| crystal | case | method | remark | E_seg relative to a substitutional site in bulk Si (negative if bound) [eV] |
|---|---|---|---|---|
| substitutional B at the Σ5 (310)[001] symmetric tilt grain boundary in diamond-structure Si | substituting for Si 1.0 Å from the boundary plane, charge 0, one solute atom per 0.94 nm² | r2SCAN | not checked against measurements; a carrier is delocalized, so it depends on the cell's size | 0.08 |